Crystal & Symmetry & Case & Functional & Remark & Surface energy [J/m2] \\
\hline
ordered CdS$_{0.5}$Se$_{0.5}$(11$\bar{2}$0) surface & P3m1 & 6.3 Å film & PET-MAD-S 1.6 (machine-learned potential) & - & 0.40 \\
W2MoN3 & Cm & (010) surface, 5.7 Å film & r2SCAN+D3(BJ)-ATM & doubtful: it includes the strain energy of another functional's geometry & 2.19 \\